First-principles data

1. V₂ZnSrO₇ in P2₁/c: r²SCAN rms displacement at 298 K (V, a) 0.082 Å, rms displacement at 298 K (V, b) 0.072 Å, rms displacement at 298 K (V, c) 0.077 Å, rms displacement at 298 K (O, a) 0.112 Å, rms displacement at 298 K (O, b) 0.100 Å, rms displacement at 298 K (O, c) 0.109 Å
2. VK₃S₄ in Pnma: r2SCAN+rVV10 and r2SCAN electron Frohlich coupling 5.55, hole Frohlich coupling 4.13, hole polaron binding 100 meV, hole polaron mass 4.9 m_e, mean longitudinal polar phonon 23 meV